First-principles data

- F–H bond scission in adsorbed HF on Mo(110) with a F precoverage of 7.1 × 10^14 cm⁻², slab cell with a surface area of 1.12 nm²: harmonic transition-state theory on r2SCAN+rVV10//rev-vdW-DF2 (remark: the same calculation in rev-vdW-DF2 missed its lab check on clean surfaces' barriers; any barrier to entering the layer is left out) log10 of the probability of reaction per impinging gas molecule at 300 °C, provided the layer does not block it -1.5